Simulation summary

- Ti5C2N3 (space group Immm, orthorhombic), +3% biaxial strain in the (001) plane: PBEsol volume per atom 10 Å^3/atom
- CIF3 (space group Cmc21, orthorhombic), -1.5% biaxial strain in the (010) plane: SevenNet-0+D3(BJ) (machine-learned potential) strain energy per atom 0.409 meV/atom, avg. in-plane stress (+ = tension) -0.229 GPa
- Na2AuCoO4 (space group Pm, monoclinic), -1% biaxial strain in the (100) plane: CHGNet 0.3.0 (machine-learned potential) volume per atom 14 Å^3/atom
- Fe3In (space group Fm-3m, cubic): SevenNet-l3i5 (machine-learned potential) volume per atom 14 Å^3/atom
- VCoGe (space group P4/nmm): PET-OMat-S (machine-learned potential) lowest zone-center optical phonon frequency (negative if imaginary) 118.0 1/cm
- Mo2Ag3Co3 (space group Amm2, orthorhombic), on the lattice of Mo2Ru3Co3: PBEsol mean distance to the closest neighbouring atom 2.448 angstrom, average Ag-site bond length (12 nearest neighbors) 2.631 angstrom
- FeTi2Te4 (space group C2/m, monoclinic): PBEsol compression modulus 86 GPa
- Mn3Al2B2 (space group Cmmm), spins ferromagnetic: TASK magnetic moment per atom 1.1 Bohr magnetons per atom
- MgZrRhIn (space group F-43m, cubic): r2SCAN+rVV10 formation enthalpy -0.6 eV per atom
- RbIn2GaI4 (space group P2/m, monoclinic): PET-OMat-S (machine-learned potential) compression modulus 13 GPa
- Hf3NiN (space group Cmcm, orthorhombic): PBEsol density of states within about 0.2 eV of the Fermi energy 0.439 states/eV per atom, Voigt–Reuss–Hill shear modulus 99.88 GPa, VRH Young's modulus 254.2 GPa, Poisson's ratio (Hill) 0.272, longitudinal wave velocity of the polycrystalline aggregate 4.895 km/s, S-wave velocity of the polycrystalline material 2.738 km/s
- GaCoF6 (space group R-3, rhombohedral), -0.75% uniaxial strain along [0001]: PBEsol volume per atom 12 Å^3/atom
- Ba3Mg4Zn2Sb6 (space group P31m, trigonal), -1.6% uniaxial strain along [11-20]: PBEsol reciprocal of the direction-averaged inverse hole effective mass 0.180 m_e, strain energy per atom 1.524 meV/atom, uniaxial tensile stress (negative in compression) -0.983 GPa
- Cs2NaCrI6 (space group P-3m1, trigonal): PET-OMat-S (machine-learned potential) volume per atom 47 Å^3/atom
- Co3Pt2Ni (space group P3m1, trigonal): r2SCAN density of states within about 0.2 eV of the Fermi energy 0.743 states/eV per atom, spin polarisation of the electronic states near the Fermi level -59.14 %, maximum local spin moment 2.143 Bohr magnetons
- Rb2PdNiH6 (space group P-3m1, trigonal), on the lattice of K2PdNiH6: HSE06 calculated minimum vertical band gap 0.777 eV, Voigt–Reuss–Hill shear modulus 13.88 GPa, VRH Young's modulus 36.96 GPa, elastic tensor component C11 49.42 GPa, elastic tensor component C12 24.16 GPa, elastic tensor component C13 13.52 GPa